MACE-MPA-0+D3(BJ) (machine-learned potential) predicts that a neutral oxygen vacancy defect (VO) (site 1 of 3) in TiSi₃O₈ [Cmmm] (pure-element reservoirs, 24-atom supercell) has a defect formation energy of 6.5 eV.